Q: What does r²SCAN+rVV10 shifted to the HSE06 gap give for ordered K0.5Na0.5InCl4 (I-4)?
A: The absorption threshold for vertical transitions at α = 1 μm⁻¹ is 4.83 eV, the calculated excess of the optical onset over the energy gap is 0.03 eV, the absorption threshold for vertical transitions at α = 10 μm⁻¹ is 5.41 eV, the direct optical absorption coefficient α at λ = 589 nm is 0.00 per μm and the ideal PCE at 0.5 μm absorber thickness (direct transitions only) is 0.0 %.

Q: What does r²SCAN give for TlNdMo2O8 (P4/nnc)?
A: The hole eff. mass (ab plane) is 1.8 m_0 and the mh* along c is 9.1 m_0.

Q: What does r²SCAN shifted to the HSE06 gap give for K4Cd2PbSn (Amm2)?
A: The n∞ is 3.60, the electronic dielectric constant is 13.0, the refractive index at 589 nm is 3.70, the optical birefringence (λ → ∞) is 0.884, the birefringence Δn at 589 nm is 2.048 and the absorption threshold for vertical transitions at α = 1 μm⁻¹ is 0.54 eV.

Q: What does r²SCAN give for LiAg2AsS4 (I-42m)?
A: The volume per atom is 22.3 Å3/atom.

Q: What does r²SCAN give for ordered Cs1.5Na0.5MoO4 (P-3m1)?
A: The effective mass of conduction electrons within the a–b plane is 11 m_0 and the conduction-band effective mass along c is 4.1 m_0.

Q: What does r²SCAN+rVV10 give for Ba8SbP4 (F-43m) (remark: elastically unstable)?
A: The density is 3.61 g cm⁻³.

Task: estimate the r²SCAN result for Ba2Mg7F18 (P-1).
Answer: shortest Mg–F bond length 1.91 Å and shortest Ba–F bond length 2.73 Å

Task: estimate the r²SCAN result for Cs2Zr(AsO4)2 (P-3).
Answer: shortest As–O bond length 1.66 Å, shortest Zr–O bond length 2.09 Å and shortest Cs–O bond length 2.99 Å

Task: estimate the r²SCAN result for VNi6Ir (Amm2).
Answer: average Bader volume per V atom 8.8 Å^3, average Bader volume per Ni atom 10.8 Å^3 and average Bader volume per Ir atom 16.5 Å^3

Q: What does r²SCAN+rVV10 give for CaYIn2Te4 (P2/m)?
A: The modulus of rigidity is 22.2 GPa, the Young's modulus E is 55.8 GPa, the Poisson ratio is 0.26, the density is 5.61 g cm⁻³, the modulus of hydrostatic compression is 37.7 GPa and the elastic anisotropy (universal index) is 1.3.

Task: estimate the r²SCAN+U result for Y2ScVO6 (R3).
Answer: V quadrupolar coupling magnitude 10.5 MHz and highest ν_NQR(V) 2.25 MHz

Q: What does r²SCAN give for CoNi3As2 (Ibam)?
A: The average Bader volume per Co atom is 10.0 Å^3, the average Bader volume per Ni atom is 11.0 Å^3 and the average Bader volume per As atom is 15.3 Å^3.